α-cristobalite SiO2(101) with 4.9 single silanols per nm², C atom (in C10H24MoN3; bonded to N and 3 C; one of 2 alike) of the adsorbed product of the step O-H* + Mo(NtBu)2(NMe2)2 → O-Mo(NtBu)2(NMe2)* + HNMe2, coverage 0.61 per nm²
functional: HSE06 ΔSCF on r2SCAN+rVV10 geometries
remark: its lab check passed, but had no case like this; the product may have lower forms
C 1s core ionization energy (relative to the vacuum level of the surface with no adsorbate, calibrated using one experimental peak): 291.34 eV

bare RuAl (110) substrate, C atom (bonded to 3 H and Si; one of 4 alike) of intact adsorbed SiMe4, adsorbed at a surface density of 1.00 × 10¹⁴ per cm²
functional: r2SCAN ΔSCF on r2SCAN+rVV10 geometries
remark: its lab check passed, but had no case like this; the hole is probably overscreened in this small cell; a charge-transfer final state, so the main line may lie higher
BE(C 1s) relative to the Fermi edge with single-line experimental calibration: 284.91 eV

bare TiN (100) substrate, C atom (in C2H6N; bonded to 3 H and N; one of 2 alike) of the adsorbed product of the step Hf(NMe2)4 → Hf(NMe2)3* + NMe2*, adsorbed at a surface density of 0.86 × 10¹⁴ per cm²
functional: PBEsol ΔSCF on r2SCAN+rVV10 geometries
remark: its lab check passed, but had no case like this; the program warned about the relaxation's electronic state; the product may have lower forms; the hole is probably overscreened in this small cell
BE(C 1s) relative to the Fermi edge with single-line experimental calibration: 286.03 eV

Si<sub>0.5</sub>Ge<sub>0.5</sub>(100)-(2×1) slab whose dimer atoms each carry one H, C atom (in C2H5Zn; bonded to 3 H and C) of reacted ZnEt2 (split into C2H5Zn (on Ge) and C2H5 (on Si)), adsorbed at a surface density of 0.82 × 10¹⁴ per cm²
functional: PBEsol ΔSCF on r2SCAN+rVV10 geometries
remark: its lab check passed, but had no case like this; one random arrangement of the alloy; other products may be lower
C 1s core ionization energy (relative to the vacuum level of the surface with no adsorbate, calibrated using one experimental peak): 289.74 eV

Ru(0001)-p(2×2)-O (θ = 1/4, hcp sites), C atom (bonded to 3 F and C) of intact adsorbed CF3COOH, adsorbed at a surface density of 0.99 × 10¹⁴ per cm²
functional: PBEsol ΔSCF on r2SCAN+rVV10 geometries
remark: its lab check passed, but had no case like this
BE(C 1s) relative to the Fermi edge with single-line experimental calibration: 291.87 eV

bare, unpassivated (0001) surface of the α polymorph of Al<sub>2</sub>O<sub>3</sub>, C atom (bonded to H, O and 2 C; one of 4 alike) of intact adsorbed Ti(OiPr)4, adsorbed at a surface density of 0.73 × 10¹⁴ per cm²
functional: PBEsol ΔSCF on r2SCAN+rVV10 geometries
remark: its lab check passed, but had no case like this
C 1s core ionization energy (relative to the vacuum level of the surface with no adsorbate, calibrated using one experimental peak): 291.53 eV

bare amorphous InGaZnO4, C atom (bonded to O and 2 C, and to O of the surface) of intact adsorbed hexafluoroacetylacetone (enol), coverage 0.86 per nm²
functional: r2SCAN ΔSCF on r2SCAN+rVV10 geometries
remark: its lab check passed, but had no case like this; one small patch, and a learned potential made the glass; at best metastable, as a reacted form is lower; a bond of the surface opens
C 1s core ionization energy (relative to the vacuum level of the surface with no adsorbate, calibrated using one experimental peak): 294.59 eV

unpassivated germanium (100) in the p(2×2) tilted-dimer structure, C atom (bonded to 3 H and C; one of 2 alike) of intact adsorbed iPrOH, adsorbed at a surface density of 0.78 × 10¹⁴ per cm²
functional: HSE06 ΔSCF on r2SCAN+rVV10 geometries
C 1s core ionization energy (relative to the vacuum level of the surface with no adsorbate, calibrated using one experimental peak): 289.80 eV

clean W(110) surface, C atom (bonded to H, 2 C and Ru, and to W of the surface) of intact adsorbed RuCp2, adsorbed at a surface density of 0.88 × 10¹⁴ per cm²
functional: RPBE ΔSCF on r2SCAN+rVV10 geometries
remark: its lab check passed, but had no case like this; partly dissociated, with a bond stretched by over 18%
BE(C 1s) relative to the Fermi edge with single-line experimental calibration: 284.62 eV

chlorine-passivated Si(100)-2×1 surface with a single Cl on every dimer atom, C atom (in CH3; bonded to 3 H, and to Si of the surface) of reacted HfCp2Me2 (split into C11H13ClHf (with Cl from the slab, with no bond to the surface) and CH3 (on Si)), adsorbed at a surface density of 0.85 × 10¹⁴ per cm²
functional: HSE06 ΔSCF on r2SCAN+rVV10 geometries
remark: its lab check passed, but had no case like this; other products may be lower
C 1s core ionization energy (relative to the vacuum level of the surface with no adsorbate, calibrated using one experimental peak): 289.11 eV

clean Rh(111) surface, C atom (in C4H4S; bonded to H and 2 C, and to Rh of the surface; one of 2 alike) of reacted thiophene (rearranged), adsorbed at a surface density of 1.01 × 10¹⁴ per cm²
functional: PBEsol ΔSCF on r2SCAN+rVV10 geometries
remark: its lab check passed, but had no case like this; other products may be lower
BE(C 1s) relative to the Fermi edge with single-line experimental calibration: 284.21 eV

fluorinated monoclinic HfO<sub>2</sub>(-111) surface (18.3 F/nm²), C atom (in CH3; bonded to 3 H, and to Hf of the surface) of reacted InMe3 (split into C2H6In (on F) and CH3 (on Hf)), adsorbed at a surface density of 0.76 × 10¹⁴ per cm²
functional: HSE06 ΔSCF on r2SCAN+rVV10 geometries
remark: its lab check passed, but had no case like this; the surface is metastable, as it has a lower form; other products may be lower
C 1s core ionization energy (relative to the vacuum level of the surface with no adsorbate, calibrated using one experimental peak): 290.23 eV

0.5 ML O(3-fold hollow)/Mo(110)-(2×1), C atom (in C2H5O; bonded to 3 H and C) of reacted SiMe3(OEt) (split into C3H9Si (on O) and C2H5O (on Mo)), adsorbed at a surface density of 0.89 × 10¹⁴ per cm²
functional: PBEsol ΔSCF on r2SCAN+rVV10 geometries
remark: its lab check passed, but had no case like this; other products may be lower
BE(C 1s) relative to the Fermi edge with single-line experimental calibration: 284.96 eV

Ir(111) surface with a 1/4 ML (2×2) oxygen overlayer in fcc hollow sites, C atom (in C2F3O2; bonded to 2 O and C) of reacted CF3COOH (split into C2F3O2 (on Ir) and H (on O)), adsorbed at a surface density of 0.98 × 10¹⁴ per cm²
functional: PBEsol ΔSCF on r2SCAN+rVV10 geometries
remark: its lab check passed, but had no case like this; other products may be lower
BE(C 1s) relative to the Fermi edge with single-line experimental calibration: 287.31 eV

clean Cu(111) surface, C atom (bonded to 2 H, N and C) of intact adsorbed BuNH2, adsorbed at a surface density of 1.14 × 10¹⁴ per cm²
functional: r2SCAN ΔSCF on r2SCAN+rVV10 geometries
remark: its lab check passed, but had no case like this; the hole is probably overscreened in this small cell
BE(C 1s) relative to the Fermi edge with single-line experimental calibration: 285.98 eV